Computed values

r²SCAN+rVV10 gives P63mc BeO(10-10) on P21/c La2Si2O7(001) a work of separation W_sep of 1.27 J/m², a d_min (film–substrate) of 1.64 angstrom and an interface dipole Δ of 1.16 eV. DFT (r2SCAN) gives cubic Ta1 Tc1 [Pm-3m, No. 221] a net magnetization of 0.00 Bohr magnetons per atom. r²SCAN+rVV10 predicts that VP(10-10) grown on Cu(100), lattice match 3 has a work of separation W_sep of 2.59 J/m², a d_min (film–substrate) of 2.18 angstrom and a ΔΦ (VP relative to Cu) of 0.245 eV. HSE06 + spin-orbit coupling gives the Hg0.25Cd0.6875Mg0.0625Te/InSb heterojunction, (110) orientation, at the in-plane lattice constant of MgTe a VBO (Hg0.25Cd0.6875Mg0.0625Te relative to InSb) of -0.572 eV, a theoretical bandgap of Hg0.25Cd0.6875Mg0.0625Te of 0.884 eV and a theoretical bandgap of InSb of 0.115 eV. HSE06 + spin-orbit coupling gives Zn0.3125Cd0.6875Se/Cd0.4375Mg0.5625S0.5Se0.5 on InP(001) a CBO (Cd0.4375Mg0.5625S0.5Se0.5 relative to Zn0.3125Cd0.6875Se) of 0.503 eV, a VBO (Zn0.3125Cd0.6875Se relative to Cd0.4375Mg0.5625S0.5Se0.5) of 0.694 eV, a theoretical bandgap of Zn0.3125Cd0.6875Se of 1.56 eV and a theoretical bandgap of Cd0.4375Mg0.5625S0.5Se0.5 of 2.75 eV. r²SCAN+rVV10 predicts that Fm-3m SnTe(100) on P3221 SiO2(10-11), fit 2 has a d_min (film–substrate) of 2.04 angstrom. r²SCAN+rVV10 gives P6/mmm TaB2(0001) on P63/mcm Hf5Si3(0001) a work of separation W_sep of 4.83 J/m², a d_min (film–substrate) of 2.65 angstrom and a ΔΦ (TaB2 relative to Hf5Si3) of 0.736 eV. r²SCAN+rVV10 predicts that Fm-3m Al(111) on Fm-3m K2S(111) (remark: this method failed a lab check: work of separation) has a work of separation W_sep of 0.261 J/m². r²SCAN+rVV10 predicts that Li(100) grown on V3Sn(100) has a d_min (film–substrate) of 2.58 angstrom. HSE06 + spin-orbit coupling predicts that the Hg0.125Zn0.8125Mg0.0625Te/AlGaSb (Al content 62.5%) heterojunction, (110) orientation, at the in-plane lattice constant of GaSb has a VBO (Hg0.125Zn0.8125Mg0.0625Te relative to Al0.625Ga0.375Sb) of -0.454 eV, a theoretical bandgap of Hg0.125Zn0.8125Mg0.0625Te of 1.62 eV and a theoretical bandgap of Al0.625Ga0.375Sb of 1.26 eV. r²SCAN+rVV10 gives TaC(100) grown on K3Bi(0001) a d_min (film–substrate) of 2.86 angstrom and an interface dipole Δ of 1.61 eV. DFT (r2SCAN) gives BaZnO2 [P3121] a work of adhesion at the interface with Ag(111) calculated with the r2SCAN functional of 0.55 J/m², a r2SCAN interface energy with Ag(111) of 1.19 J/m² and an adhesion-to-cohesion ratio for contact with silver (111) at the r²SCAN level of 0.30.